DFT results

PdH2S4O14(100) [P2_1/c, no. 14] (H-terminated, with O beneath, from the bulk band edges) was studied in HSE, where its valence band maximum below the vacuum level equals 8.5 eV.